First-principles data

Task: estimate the r2SCAN+rVV10 result for HgGeAsBr (P3m1, trigonal).
Answer: absolute value of the nuclear quadrupole coupling constant of arsenic 80.3 MHz, highest zero-field quadrupole resonance frequency of the As nuclei 40.1 MHz, zz component of the Br electric-field-gradient tensor in its principal axis system 5.33 ×10²¹ V/m², electric field gradient asymmetry η at the bromine nucleus 0.00, absolute value of the nuclear quadrupole coupling constant of bromine 39.8 MHz and highest zero-field quadrupole resonance frequency of the Br nuclei 19.9 MHz

Q: What does r2SCAN+rVV10 give for RbLiAcCl5 (C2/c, monoclinic)?
A: The zz component of the Rb electric-field-gradient tensor in its principal axis system is 4.90 ×10²¹ V/m², the electric field gradient asymmetry η at the rubidium nucleus is 0.14, the absolute value of the nuclear quadrupole coupling constant of rubidium is 15.8 MHz, the highest zero-field quadrupole resonance frequency of the Rb nuclei is 7.93 MHz, the zz component of the Li electric-field-gradient tensor in its principal axis system is 0.028 ×10²¹ V/m² and the electric field gradient asymmetry η at the lithium nucleus is 0.81.

Q: What does r2SCAN shifted to the HSE06 gap give for KBa2ReN4 (P2_1, monoclinic)?
A: The threshold energy for direct absorption of 1 per micrometer is 3.79 eV, the theoretical onset–gap separation (E_onset − E_gap) is 0.14 eV, the threshold energy for direct absorption of 10 per micrometer is 3.98 eV, the optical absorption coefficient for vertical transitions at a wavelength of 589 nm is 0.00 per μm and the η_max of an ideal 0.5 μm thick solar cell (direct transitions only) is 0.4 %.

Q: What does r2SCAN give for TlSr2SbO6 (P21/c)?
A: The shortest Sb–O distance is 1.99 Å, the shortest Tl–O distance is 2.25 Å and the shortest Sr–O distance is 2.50 Å.

Q: What does r2SCAN+rVV10 give for Cs3MoS4 (Pnma, orthorhombic)?
A: The atomic volume is 34 Å3/atom.

Task: estimate the r2SCAN+U result for K2ScU3O11 (C2/c, monoclinic).
Answer: theoretical minimum direct band gap 0.98 eV and theoretical Eg (with SOC) 0.66 eV

Task: estimate the r2SCAN result for CaPdZnGe2 (I-4m2, tetragonal).
Answer: atomic volume 19 Å3/atom

Task: estimate the r2SCAN result for TaNbNiPt (P4mm, tetragonal).
Answer: theoretical band gap 0.0 eV

Q: What does r2SCAN + spin-orbit coupling give for Cs2Ce2O5 (C2/m, monoclinic)?
A: The valence-band spin splitting Δv is 0.00 meV, the spin-splitting coefficient αVB is 0.00 eV Å, the conduction-band spin splitting is 0.00 meV and the k-linear conduction-band spin-splitting coefficient is 0.00 eV Å.

Task: estimate the HSE06 result for TlRhO2 (P21/m).
Answer: theoretical minimum direct band gap 1.39 eV, theoretical Eg (with SOC) 0.89 eV and theoretical smallest direct gap including spin–orbit coupling (SOC) 1.33 eV

Task: estimate the r2SCAN result for Au7ZnIn2Sb2 (I4/mmm).
Answer: Au 5d partial density of states at the Fermi level per eV per Au atom 0.11, Zn 3d partial density of states at the Fermi level per eV per Zn atom 0.003, In 5s partial density of states at the Fermi level per eV per In atom 0.072, In 5p partial density of states at the Fermi level per eV per In atom 0.49, Sb 5s partial density of states at the Fermi level per eV per Sb atom 0.040 and Sb 5p partial density of states at the Fermi level per eV per Sb atom 0.59

Task: estimate the r2SCAN result for Cu2HgSiTe2S2 (C2, monoclinic).
Answer: electron DOS effective mass 0.12 m_e, effective conduction band density of states (300 K) 1.1e+18 cm⁻³, energy distance from the lowest conduction band to the next 1.34 eV, mh* 0.38 m_e, hole DOS effective mass 0.60 m_e and effective DOS Nv (T = 300 K) 1.2e+19 cm⁻³

Q: What does r2SCAN give for Ba2AgAu3Ga4 (P-4m2, tetragonal)?
A: The occupation n_5p per Ba atom is 6.0, the centre of gravity of the occupied Ba 5p states with respect to the Fermi energy is -13.52 eV, the occupation n_4d per Ag atom is 9.8, the centre of gravity of the occupied Ag 4d states with respect to the Fermi energy is -5.19 eV, the occupation n_5d per Au atom is 9.6 and the centre of gravity of the occupied Au 5d states with respect to the Fermi energy is -4.90 eV.

Q: What does r2SCAN give for TlAtO3 (R3m, rhombohedral)?
A: The CBM effective mass is 0.39 m_e.

Task: estimate the r2SCAN result for RbGa3(SeO3)2F6 (P63mc).
Answer: zz component of the Rb electric-field-gradient tensor in its principal axis system 0.60 ×10²¹ V/m², electric field gradient asymmetry η at the rubidium nucleus 0.00, absolute value of the nuclear quadrupole coupling constant of rubidium 1.94 MHz, highest zero-field quadrupole resonance frequency of the Rb nuclei 0.969 MHz, zz component of the Ga electric-field-gradient tensor in its principal axis system -7.68 ×10²¹ V/m² and electric field gradient asymmetry η at the gallium nucleus 0.03

Task: estimate the r2SCAN result for KNa3MoO5 (C2/m, monoclinic).
Answer: energy above hull (E_hull) 0.0 meV atom⁻¹, cohesive energy Ec 4.46 eV per atom and ρ 3.25 g/cm³

Q: What does r2SCAN give for Y4PdAg (F-43m, cubic)?
A: The mean Bader charge on yttrium atoms is 1.17 e, the mean Bader charge on palladium atoms is -2.53 e and the mean Bader charge on silver atoms is -1.73 e.

Q: What does r2SCAN give for BaSr2 (R-3m, rhombohedral)?
A: The formation enthalpy is 0.0 eV per atom.

Q: What does r2SCAN give for Fe15GaGe4 (P4/mmm, tetragonal)?
A: The elastic stiffness constant C11 is 211 GPa, the elastic stiffness constant C12 is 138 GPa, the elastic stiffness constant C13 is 142 GPa, the elastic stiffness constant C33 is 213 GPa, the elastic stiffness constant C44 is 115 GPa and the elastic stiffness constant C66 is 112 GPa.

Task: estimate the r2SCAN result for SrSnTa2O7 (I-4m2, tetragonal).
Answer: zz component of the Sr electric-field-gradient tensor in its principal axis system -0.018 ×10²¹ V/m², electric field gradient asymmetry η at the strontium nucleus 0.00, absolute value of the nuclear quadrupole coupling constant of strontium 0.136 MHz, highest zero-field quadrupole resonance frequency of the Sr nuclei 0.023 MHz, zz component of the Sn electric-field-gradient tensor in its principal axis system 2.87 ×10²¹ V/m² and electric field gradient asymmetry η at the tin nucleus 0.00

Task: estimate the r2SCAN+rVV10 result for Cs2UHfS6 (R-3m).
Answer: mean Bader charge on cesium atoms 0.83 e, mean Bader charge on uranium atoms 2.17 e, mean Bader charge on hafnium atoms 2.22 e and mean Bader charge on sulfur atoms -1.01 e

Q: What does r2SCAN give for ordered V3In0.25Al0.75 (Pmmm, orthorhombic)?
A: The V 3d partial density of states at the Fermi level per eV per V atom is 0.96, the In 5s partial density of states at the Fermi level per eV per In atom is 0.022, the In 5p partial density of states at the Fermi level per eV per In atom is 0.30 and the Al 3p partial density of states at the Fermi level per eV per Al atom is 0.25.

Task: estimate the HSE06 result for Rb3Ce2MnS6 (C2/m, monoclinic).
Answer: theoretical band gap 0.5 eV

Task: estimate the r2SCAN result for Ce2Al3Ge4 (Cmce, orthorhombic).
Answer: magnetisation μ0M 0.14 T and Fermi-level spin polarization 36 %